crystal & symmetry & theory & result \\
\hline
SrMgIn2Al & I-4m2 & GGA-PBEsol & elastic constant C33 94.06 GPa; elastic constant C44 34.72 GPa; Drude plasma energy (mean over directions) 4.232 eV; Drude plasma energy (in the basal plane) 4.771 eV; Drude plasma energy (along c) 2.865 eV; resistivity times mean free path, ρλ (mean over directions) 23.30 10⁻¹⁶ Ω m² \\
tetragonal BaFeCoP₂ & #119 & r²SCAN & elastic constant C33 142.2 GPa; elastic constant C44 56.09 GPa; Poisson's ratio (Hill average) 0.226; longitudinal speed of sound in a polycrystal 5.680 km/s; transverse speed of sound in a polycrystal 3.380 km/s; elastic Debye temperature 428.1 K \\
trigonal MgLaAlPb₂ & #156 & WC & elastic constant C33 77.22 GPa; elastic constant C44 21.78 GPa; Poisson's ratio (Hill average) 0.300; longitudinal speed of sound in a polycrystal 3.434 km/s; transverse speed of sound in a polycrystal 1.834 km/s; elastic Debye temperature 198.8 K \\
tetragonal GeSi₄C₅ & #119 & GFN1-xTB (tight binding) & elastic constant C33 319.6 GPa; elastic constant C44 167.4 GPa; Poisson's ratio (Hill average) 0.226; Vickers hardness (empirical estimate) 19.89 GPa; longitudinal speed of sound in a polycrystal 10.24 km/s; transverse speed of sound in a polycrystal 6.091 km/s \\
trigonal Al₃AsSb₂ & #164 & GGA-PBEsol & elastic constant C33 111.7 GPa; elastic constant C44 39.56 GPa; Poisson's ratio (Hill average) 0.334; longitudinal speed of sound in a polycrystal 4.619 km/s; transverse speed of sound in a polycrystal 2.308 km/s; elastic Debye temperature 277.7 K \\
tetragonal Pd₅ZnAs & #123 & HSE06 & elastic constant C33 216.0 GPa; elastic constant C44 69.08 GPa; Poisson's ratio (Hill average) 0.334; longitudinal speed of sound in a polycrystal 4.782 km/s; transverse speed of sound in a polycrystal 2.386 km/s; elastic Debye temperature 320.6 K \\
tetragonal BaAg₂GaGe & #107 & r²SCAN & elastic constant C33 89.36 GPa; elastic constant C44 34.55 GPa; Poisson's ratio (Hill average) 0.294; longitudinal speed of sound in a polycrystal 3.724 km/s; transverse speed of sound in a polycrystal 2.010 km/s; elastic Debye temperature 234.3 K \\
tetragonal Cu₂ZnHfS₄ & #121 & GGA-PBEsol & elastic constant C33 101.0 GPa; elastic constant C44 19.39 GPa; Poisson's ratio (Hill average) 0.405; longitudinal speed of sound in a polycrystal 4.476 km/s; transverse speed of sound in a polycrystal 1.788 km/s; elastic Debye temperature 225.1 K \\